Calculations on the gas-phase reaction [BCl3]2 → 2 BCl3 with ωB97M-V//PBE0-D3(BJ) (remark: not checked against measurements; the dimer is a loose pair) yield a dissociation enthalpy at 298 K of 8.8 kJ/mol, a Gibbs energy of reaction at 298 K and 1 bar of -28 kJ/mol, a Gibbs energy of reaction at 500 K and 1 bar of -59 kJ/mol and a Gibbs energy of reaction at 700 K and 1 bar of -90 kJ/mol.
With r2SCAN-D4//PBE0-D3(BJ), we obtain for the gas-phase reaction [La(SMe)3]2 → 2 La(SMe)3 (remark: not checked against measurements) a dissociation enthalpy at 298 K of 254.3 kJ/mol.
With CCSD(T)//PBE0-D3(BJ), we obtain for the gas-phase reaction [BHCl2]2 → 2 BHCl2 (remark: not checked against measurements) a dissociation enthalpy at 298 K of 4.7 kJ/mol.
Calculations on the gas-phase reaction [ZnHCl]2 → 2 ZnHCl with CCSD(T)//PBE0-D3(BJ) (remark: not checked against measurements) yield a dissociation enthalpy at 298 K of 81.2 kJ/mol.
With r2SCAN-D4//PBE0-D3(BJ), we obtain for the gas-phase reaction [AlH2(SMe)]2 → 2 AlH2(SMe) (remark: not checked against measurements) a dissociation enthalpy at 298 K of 188.8 kJ/mol.
With ωB97M(2)//PBE0-D3(BJ), we obtain for the gas-phase reaction [In(OtBu)3]2 → 2 In(OtBu)3 (remark: not checked against measurements) a dissociation enthalpy at 298 K of 236.1 kJ/mol.
With r2SCAN-D4//PBE0-D3(BJ), we obtain for the gas-phase reaction [Li(NEtMe)]2 → 2 Li(NEtMe) (remark: not checked against measurements) a dissociation enthalpy at 298 K of 214.9 kJ/mol.
Calculations on the gas-phase reaction [LiH]2 → 2 LiH with ωB97M-V//PBE0-D3(BJ) (remark: not checked against measurements) yield a dissociation enthalpy at 298 K of 190.2 kJ/mol, a Gibbs energy of reaction at 298 K and 1 bar of 153 kJ/mol, a Gibbs energy of reaction at 500 K and 1 bar of 127 kJ/mol and a Gibbs energy of reaction at 700 K and 1 bar of 102 kJ/mol.
Calculations on the gas-phase reaction Cu2(iPr-amd)2 → 2 Cu(iPr-amd) (iPr-amd: N,N'-diisopropylacetamidinate) with r2SCAN-D4//PBE0-D3(BJ) (remark: not checked against measurements) yield a dissociation enthalpy at 298 K of 457.9 kJ/mol.
With r2SCAN-D4//PBE0-D3(BJ), we obtain for the gas-phase reaction [Hf(NHMe)4]2 → 2 Hf(NHMe)4 (remark: not checked against measurements) a dissociation enthalpy at 298 K of 151.5 kJ/mol.
Calculations on the gas-phase reaction [SnH2]2 → 2 SnH2 with ωB97M-V//PBE0-D3(BJ) (remark: not checked against measurements) yield a dissociation enthalpy at 298 K of 148.2 kJ/mol, a Gibbs energy of reaction at 298 K and 1 bar of 104 kJ/mol, a Gibbs energy of reaction at 500 K and 1 bar of 73 kJ/mol and a Gibbs energy of reaction at 700 K and 1 bar of 44 kJ/mol.
With PBE0-D3(BJ), we obtain for the gas-phase reaction [ZnH(NMe2)]2 → 2 ZnH(NMe2) (remark: not checked against measurements) a dissociation enthalpy at 298 K of 133.8 kJ/mol and a reaction entropy at 298 K and 1 bar of 179 J/(mol K).
With ωB97M-V//PBE0-D3(BJ), we obtain for the gas-phase reaction [Zn(nPr)2]2 → 2 Zn(nPr)2 (remark: not checked against measurements; the dimer is a loose pair) a dissociation enthalpy at 298 K of 26.0 kJ/mol, a Gibbs energy of reaction at 298 K and 1 bar of -27 kJ/mol, a Gibbs energy of reaction at 500 K and 1 bar of -66 kJ/mol and a Gibbs energy of reaction at 700 K and 1 bar of -105 kJ/mol.
With PBE0-D3(BJ), we obtain for the gas-phase reaction [BH2Et]2 → 2 BH2Et (remark: not checked against measurements) a dissociation enthalpy at 298 K of 153.0 kJ/mol and a reaction entropy at 298 K and 1 bar of 199 J/(mol K).
Calculations on the gas-phase reaction [SnI4]2 → 2 SnI4 with ωB97M-V//PBE0-D3(BJ) (remark: the dimer is a loose pair) yield a dissociation enthalpy at 298 K of 21.7 kJ/mol, a Gibbs energy of reaction at 298 K and 1 bar of -24 kJ/mol, a Gibbs energy of reaction at 500 K and 1 bar of -60 kJ/mol and a Gibbs energy of reaction at 700 K and 1 bar of -96 kJ/mol.
Calculations on the gas-phase reaction [Cu(OMe)]2 → 2 Cu(OMe) with ωB97M-V//PBE0-D3(BJ) (remark: not checked against measurements; unsure, as CCSD(T) disagrees) yield a dissociation enthalpy at 298 K of 190.6 kJ/mol, a Gibbs energy of reaction at 298 K and 1 bar of 144 kJ/mol, a Gibbs energy of reaction at 500 K and 1 bar of 111 kJ/mol and a Gibbs energy of reaction at 700 K and 1 bar of 78 kJ/mol.
Calculations on the gas-phase reaction [Ca(NEt2)2]2 → 2 Ca(NEt2)2 with ωB97M(2)//PBE0-D3(BJ) (remark: not checked against measurements) yield a dissociation enthalpy at 298 K of 235.1 kJ/mol.
Calculations on the gas-phase reaction Ru2F10 → 2 RuF5 with ωB97M-V//PBE0-D3(BJ) (remark: not checked against measurements; spin-contaminated; a ground state's spin is unsure) yield a dissociation enthalpy at 298 K of 193.2 kJ/mol.
Calculations on the gas-phase reaction [Ga(NEtMe)3]2 → 2 Ga(NEtMe)3 with ωB97M-V//PBE0-D3(BJ) (remark: not checked against measurements) yield a dissociation enthalpy at 298 K of 176.7 kJ/mol, a Gibbs energy of reaction at 298 K and 1 bar of 101 kJ/mol, a Gibbs energy of reaction at 500 K and 1 bar of 51 kJ/mol and a Gibbs energy of reaction at 700 K and 1 bar of 2 kJ/mol.
With CCSD(T)//PBE0-D3(BJ), we obtain for the gas-phase reaction [SnBr2]2 → 2 SnBr2 a dissociation enthalpy at 298 K of 105.1 kJ/mol.
Calculations on the gas-phase reaction [Hf(SH)4]2 → 2 Hf(SH)4 with CCSD(T)//PBE0-D3(BJ) (remark: not checked against measurements) yield a dissociation enthalpy at 298 K of 142.0 kJ/mol.
Calculations on the gas-phase reaction [La(NCO)3]2 → 2 La(NCO)3 with PBE0-D3(BJ) (remark: not checked against measurements; the dimer is a loose pair) yield a dissociation enthalpy at 298 K of 249.1 kJ/mol and a reaction entropy at 298 K and 1 bar of 245 J/(mol K).
With ωB97M-V//PBE0-D3(BJ), we obtain for the gas-phase reaction [Pb(OtBu)2]2 → 2 Pb(OtBu)2 (remark: not checked against measurements) a dissociation enthalpy at 298 K of 186.7 kJ/mol, a Gibbs energy of reaction at 298 K and 1 bar of 123 kJ/mol, a Gibbs energy of reaction at 500 K and 1 bar of 77 kJ/mol and a Gibbs energy of reaction at 700 K and 1 bar of 33 kJ/mol.
Calculations on the gas-phase reaction [ScPh3]2 → 2 ScPh3 with ωB97M(2)//PBE0-D3(BJ) (remark: not checked against measurements) yield a dissociation enthalpy at 298 K of 302.3 kJ/mol.